Simulation summary

- BaAl2S4 [I422]: r²SCAN+D4 formation energy per atom -1.8 eV/atom
- Au3Sn3Bi2Sb [P1]: r²SCAN formation energy per atom 0.0 eV/atom
- Sr4Al2InPbBi8 [Pmm2]: TM (remark: doubtful: it includes the strain energy of another functional's geometry) formation energy per atom -0.4 eV/atom
- ordered Sn0.25Ge0.75 [R-3]: r²SCAN+rVV10 (remark: doubtful: it includes the strain energy of another functional's geometry) formation energy per atom 0.1 eV/atom
- CuAgHgSiS4 [I-4]: SCAN (remark: doubtful: it includes the strain energy of another functional's geometry) formation energy per atom -0.5 eV/atom
- La5YC3Se3 [Cm]: r²SCAN+SOC (remark: doubtful: it includes the strain energy of another functional's geometry) formation energy per atom -1.3 eV/atom
- Cd2Zn2S3Se [Cm]: vdW-DF-cx formation energy per atom -0.7 eV/atom
- Hf2CrSi2 [P4/mbm]: r²SCAN formation energy per atom -0.6 eV/atom
- MgZr3Rh4 [R-3m]: HSE (remark: doubtful: it includes the strain energy of another functional's geometry) formation energy per atom -1.0 eV/atom
- Cd4Hg2SeSTe4 [C222]: LDA (remark: doubtful: it includes the strain energy of another functional's geometry) formation energy per atom -0.3 eV/atom
- La2Pd2Au3 [C2/m]: HSE (remark: doubtful: it includes the strain energy of another functional's geometry) formation energy per atom -0.9 eV/atom
- ScTiN [Pnma]: MS-PBEl (remark: doubtful: it includes the strain energy of another functional's geometry) formation energy per atom -1.2 eV/atom
- CsAcTe2 [R-3m]: GGA-PBEsol formation energy per atom -1.5 eV/atom
- HfGeSi2O8 [Cmm2]: HSE formation energy per atom -2.6 eV/atom
- YSc3Rh4Te4 [P-43m]: MACE-MPA-0+D3(BJ) (machine-learned potential) formation energy per atom -1.1 eV/atom
- Mo3RuN4 [P-6m2]: PET-OMat-S (machine-learned potential) formation energy per atom -0.2 eV/atom
- La4Si3 [I-43d]: rSCAN formation energy per atom -0.8 eV/atom
- MgFeAlO4 [Imma]: GGA-PBEsol (remark: not the ground state) formation energy per atom -2.3 eV/atom
- AgInSnSe4 [Imma]: mBEEF (remark: doubtful: it includes the strain energy of another functional's geometry) formation energy per atom -0.4 eV/atom
- Ba2AuN2 [C2/c]: HSE (remark: doubtful: it includes the strain energy of another functional's geometry) formation energy per atom -0.5 eV/atom
- Au4In2Sb [R-3m]: GGA-PBEsol formation energy per atom -0.1 eV/atom
- Pd4Ni2Si7Ge [Cm]: HSE (remark: doubtful: it includes the strain energy of another functional's geometry) formation energy per atom -0.4 eV/atom
- Zr4Cu4Si3GeAs4 [I-42m]: r²SCAN formation energy per atom -0.7 eV/atom
- Y3ScAl2N6 [C2/m]: r²SCAN formation energy per atom -1.6 eV/atom
- MnFeGe [Pnma]: MACE-MPA-0 (machine-learned potential) formation energy per atom -0.1 eV/atom
- AlB2As3 [I-4m2]: MACE-MPA-0 (machine-learned potential) formation energy per atom 0.0 eV/atom
- Ti2Mo2CN [Imm2]: PET-MAD-S 1.6 (machine-learned potential) formation energy per atom -0.7 eV/atom
- Co6HfTi2Si6 [Fmmm]: LDA (remark: doubtful: it includes the strain energy of another functional's geometry) formation energy per atom -0.8 eV/atom
- LaCuNiGe2 [P4/nmm]: GGA-PBEsol formation energy per atom -0.7 eV/atom
- TiW2NbO8 [Imm2]: TM (remark: doubtful: it includes the strain energy of another functional's geometry) formation energy per atom -2.3 eV/atom
- FeIr2Ni8 [C2/m]: HSE (remark: doubtful: it includes the strain energy of another functional's geometry) formation energy per atom -0.1 eV/atom
- Y2AlCoIr2 [C2/m]: MACE-MPA-0 (machine-learned potential) formation energy per atom -0.7 eV/atom